DFT results

A Zn atom (neighbours O at 1.97, 2.06, 2.07, 2.15 and 2.30 Å; H at 2.00 Å; nearest metal Zn at 2.73 Å; 2.0 Å from the defect) at interstitial H (charge 0; as H on metal; nearest metals Zn at 1.7 Å, Zn at 2.0 Å, Ga at 2.7 Å, Zn at 2.9 Å and In at 3.2 Å) in a-InGaZnO4 was studied in r2SCAN meta-GGA (remark: a learned potential made the glass; this form is never the stable one in HSE06), where its s contribution to the local spin moment in the PAW sphere equals -0.004 electrons, its atomic p spin population (PAW sphere) equals 0.002 electrons and its d-orbital spin population in the atom's PAW sphere equals 0.025 electrons.